Q: What does vdW-DF3-opt1 give for MgCd4STe4 (space group No. 119) (with the lattice vectors of MgHg4STe4)?
A: The calculated minimum vertical band gap is 0.773 eV.

Task: estimate the MACE-MPA-0+D3(BJ) (machine-learned potential) result for LaYScAlO6 (space group R3) (+1.6% biaxial strain in the (0001) plane).
Answer: atomic volume 12.0 Å^3/atom